optPBE-vdW predicts that delta-Pd2Al3(11-20) in P-3m1 (6.3 Å thick film) has a surface energy of 1.38 J/m².
optPBE-vdW predicts that AgCuAl3(11-20) in P-3m1 (8.4 Å thick film) (remark: doubtful: it includes the strain energy of another functional's geometry) has a surface energy of 0.77 J/m².
DFT (r2SCAN) predicts that CuZn3Ga(010) in Cmcm (11.5 Å thick film) has a surface energy of 1.02 J/m².
SevenNet-0 (machine-learned potential) gives CoCu2Al4(11-20) in R-3m (4.1 Å thick film) a surface energy of 1.36 J/m².
DFT (r2SCAN) predicts that the (100) surface of Ti2PtNi2 in P4/mbm (13.4 Å film) has a surface energy of 2.44 J/m².
DFT-LDA gives Rh5Si3(010) in Pbam (5.1 Å thick film) (remark: doubtful: it includes the strain energy of another functional's geometry) a surface energy of 2.61 J/m².
DFT (r2SCAN) predicts that the (11-20) surface of Pt2Ag in P-3m1 (12.4 Å film) has a surface energy of 1.77 J/m².
DFT (PBEsol) gives CsTiSeS2(110) in P-1 (10.3 Å thick film) a surface energy of 0.64 J/m².
EAM (force field) gives Ta2Al(101) in I4/mcm (9.9 Å thick film) a surface energy of 1.51 J/m².
DFT-LDA gives L10 VPt(101) (19.8 Å thick film) (remark: doubtful: it includes the strain energy of another functional's geometry) a surface energy of 2.64 J/m².
DFT (r2SCAN) predicts that the (010) surface of GaAlSSe2 in Cc (17.2 Å film) has a surface energy of 0.38 J/m².
MACE-MPA-0 (machine-learned potential) gives the (100) surface of W2RuNi in I4/mmm (3.8 Å film) a surface energy of 2.74 J/m².
r²SCAN+D4 predicts that AuCuIn4(101) in P4/mmm (3.7 Å thick film) has a surface energy of 0.75 J/m².
EAM (force field) predicts that MgZr3Ti2(110) in P4/mmm (4.3 Å thick film) has a surface energy of 1.47 J/m².
DFT (r2SCAN) predicts that Ca6Zn5Sn(001) in Immm (7.7 Å thick film) has a surface energy of 0.76 J/m².
r²SCAN+rVV10 gives the (100) surface of Ni7GaP2 in I4/mmm (7.2 Å film) a surface energy of 2.14 J/m².